Calculated properties

When AgZnNiF6 [C2/c, monoclinic] is calculated with r2SCAN+U, the percentage lattice strain Δa/a at 1% volume dilatation is 0.10, the percent change in lattice parameter b per 1% change in volume is 0.20 and the percentage lattice strain Δc/c at 1% volume dilatation is 0.70.
When AuSbO3 [C2/m, monoclinic] is calculated with DFT (r2SCAN), the percentage lattice strain Δa/a at 1% volume dilatation is 0.32, the percent change in lattice parameter b per 1% change in volume is 0.37 and the percentage lattice strain Δc/c at 1% volume dilatation is 0.47.